Computed values

Nb2AsP [Imm2], (010) surface, 5.1 Å film; revPBE; density of states within about 0.2 eV of the Fermi level: 0.930 states/eV per atom
SbP2 [P21/m], sheet, 1 layer; PBE+D3(BJ); density of states within about 0.2 eV of the Fermi level: 0.306 states/eV per atom
PdSi [P4/nmm], (001) surface, 15.1 Å film; PBEsol (remark: doubtful); density of states within about 0.2 eV of the Fermi level: 0.219 states/eV per atom
CoCu4 (100) surface [C2/m], slab thickness = 7.3 Å; PBEsol; density of states within about 0.2 eV of the Fermi level: 0.875 states/eV per atom; spin polarisation near the Fermi level: -55.81 %; largest spin moment on one atom: 1.526 μB
B27-titanium monoboride; PBE; density of states within about 0.2 eV of the Fermi level: 0.498 states/eV per atom
PdPtSi2 (100) surface [Pmn2_1], slab thickness = 3.6 Å; r2SCAN; density of states within about 0.2 eV of the Fermi level: 0.603 states/eV per atom
MgSb2 (010) surface [P2_1/m], slab thickness = 8.1 Å; PBE; density of states within about 0.2 eV of the Fermi level: 0.301 states/eV per atom
NiIn4 (110) surface [Ccce], slab thickness = 8.3 Å; PBE; density of states within about 0.2 eV of the Fermi level: 0.567 states/eV per atom
SrZnAlSi2 [P3m1]; PBE; density of states within about 0.2 eV of the Fermi level: 0.372 states/eV per atom; shear modulus (Hill average): 25.91 GPa; Young's modulus (Hill average): 67.15 GPa; elastic constant C11: 97.11 GPa; elastic constant C12: 39.99 GPa; elastic constant C13: 32.24 GPa
ordered Ge0.25Si0.75 (100) surface [C2], H-terminated 13.5 Å slab; PBE (remark: doubtful); density of states within about 0.2 eV of the Fermi level: 0.033 states/eV per atom
MoSi2-type Hf2Cu (100) surface [I4/mmm], slab thickness = 4.7 Å; PBEsol; density of states within about 0.2 eV of the Fermi level: 1.486 states/eV per atom
PtCuAl4 (110) surface [Cmme], slab thickness = 8.9 Å; r2SCAN; density of states within about 0.2 eV of the Fermi level: 0.385 states/eV per atom